Computed values

The reaction N-H* + MoO2Cl2 → N-MoO2Cl* + HCl at a full inhibitor layer of 1,2,4-triazole (bound by triazole + NH2* → C2H2N3* + NH3; 3.4 per nm²) on a-Si3N4 with 4.3 NH2/nm² and 4.3 NH/nm² (lateral cell area: 1.16 nm²) was studied in r²SCAN+rVV10 (remark: one patch of a glass that a learned potential made; the slab has a lower form), where its Bader charge of the reacting N atom at the transition state equals -2.08 e, its Bader charge of the reacting H atom at the transition state equals 0.42 e, its Bader charge of the reacting Mo atom at the transition state equals 2.54 e and its Bader charge of the reacting Cl atom at the transition state equals -0.49 e.